With PET-OMat-S (machine-learned potential), we obtain for ordered CdSe0.25Te0.75 (No. 9) a ΔE relative to the Cm ordered structure (42% unlike pairs) of -0.893 meV atom⁻¹.
Calculations on ordered InTe0.5S0.5 (No. 69) (+0.8% strain applied along the [001] axis) with PBEsol yield a volume per atom of 27.9 Å³/atom.